{"formula": "gas-phase formation of W(CH₃)₃(NH₂)₃ and CH₄ from W(CH₃)₄(NH₂)₂ and NH₃ by protonolysis", "xc": "PBE0-D3(BJ)//ωB97X-D3(BJ)", "remark": "the same calculation in ωB97M-V missed its lab check on activation energies", "enthalpy of activation at 298 K (singlet pathway, from separated reactants) [kJ mol⁻¹]": 54.6}
{"formula": "Si₀.₅Ge₀.₅(100)-(2×1) with one Cl per dimer atom", "case": "etch step (*Ge)2(*SiCl)GeCl → the surface without it + GeCl2(g) (GeCl2 leaving, with its neighbour's Cl), Ge site with starting neighbours Cl 2.16 Å, Ge 2.44 Å, Ge 2.45 Å, Si 2.47 Å, cell area 1.22 nm²", "xc": "r2SCAN+rVV10", "remark": "for the first to leave a perfect terrace; one random arrangement of the alloy", "ZPE(separated products) − ZPE(reactants) [eV]": -0.11}